First-principles data

C10H8CaCuO11 [C2/c]
functional: r²SCAN+rVV10
magnetic moment: 0.03 μB/atom